DFT results

Task: estimate the r²SCAN result for LiAg3Np2S6 (C2/m).
Answer: conduction-band effective mass along b 6.1 m0, electron effective mass along an axis tilted 14 degrees from [101] 20 m0 and electron effective mass along an axis tilted 24 degrees from [10−1] 39 m0